Computed values

Q: What does r²SCAN give for tetragonal RuAgP (ruthenium silver phosphide) (P4/nmm)?
A: The states at the Fermi level per eV per atom of its element (Ru 4d) is 0.28, the states at the Fermi level per eV per atom of its element (Ag 4d) is 0.032 and the states at the Fermi level per eV per atom of its element (P 3p) is 0.12.

Q: What does r²SCAN give for cubic ScHfRu2 intermetallic (Fm-3m)?
A: The mean Bader charge (Sc) is 1.52 e, the mean Bader charge (Hf) is 1.49 e and the mean Bader charge (Ru) is -1.50 e.